DFT results

Within DFT-PBEsol, TiAu$_2$ in I4/mmm, no. 139 ((110) plane strained biaxially by +0.75%) is found to have a strain perpendicular to the (110) plane of -0.453 %.

K3NiO2 in P42/mnm (-2% biaxial strain in the (110) plane) was studied in DFT-PBEsol, where its strain perpendicular to the (110) plane equals 0.983 %.

Within hybrid DFT (HSE06), BaSrCl4 in P4/mmm (+2.4% biaxial strain in the (110) plane) is found to have a strain perpendicular to the (110) plane of -1.357 %.

Within DFT-PBEsol, Mn2Fe3Ni2 in I4mm (-3% biaxial strain in the (110) plane) (remark: doubtful) is found to have a strain perpendicular to the (110) plane of 2.677 %.

Within DFT (r2SCAN), KLaZrSnO6 in I-4 (+2% biaxial strain in the (110) plane) is found to have a strain perpendicular to the (110) plane of -1.335 %.

Within DFT-PBEsol, SrNiMnGe2 in I-4m2 (-1.5% biaxial strain in the (110) plane) is found to have a strain perpendicular to the (110) plane of 1.406 %.

Ta$_3$Ni$_4$ in I4/mmm, no. 139 ((110) plane strained biaxially by +1.6%) was studied in DFT (r2SCAN), where its strain perpendicular to the (110) plane equals -1.208 %.

Within DFT-PBEsol, YFeCd$_5$ in P4/mmm, no. 123 ((110) plane strained biaxially by -1.6%) (remark: not the ground state) is found to have a strain perpendicular to the (110) plane of 1.822 %.